| Formula | Space group | Case | Theory | Remark | Result |
|---|---|---|---|---|---|
| SnHgSeTe | Pm | under -1.6% of biaxial strain in the (100) plane ({100} on the underlying tetragonal axes) | rVV10 | - | lattice parameter along the a axis 4.429 Å; b 4.261 Å; c lattice constant 12.33 Å |
| W5Mo | Cmmm | - | LDA | - | electronic DOS in a window of about ±0.2 eV centered on the Fermi energy 0.508 states/eV per atom |
| (11-20)-oriented Co₃Ge₂ surface | P-6m2 | 5.9 Å thin film | GGA-PBE | - | surface energy γ 1.4 J/m² |
| (11-20)-oriented PbSb2O6-type CaSb₂O₆ surface | P-31m | 7.9 Å thin film | r²SCAN | doubtful: it includes the strain energy of another functional's geometry | surface energy γ 1.5 J/m² |